Task: estimate the r2SCAN, with a whole hole result for NF3 in P2_13, #198 (element: F, hole: whole).
Answer: first inflection of the F K edge with a whole hole 686.7 eV, first peak of the F K edge with a whole hole 687.0 eV, cross-section at the first peak of the F K edge with a whole hole 2.516 Mb and tallest peak of the F K edge with a whole hole 687.0 eV

Q: What does r2SCAN, with a whole hole give for NO2F in Cmcm, #63 (element: F, hole: whole)?
A: The first inflection of the F K edge with a whole hole is 683.9 eV, the first peak of the F K edge with a whole hole is 684.3 eV, the cross-section at the first peak of the F K edge with a whole hole is 1.336 Mb and the tallest peak of the F K edge with a whole hole is 684.3 eV.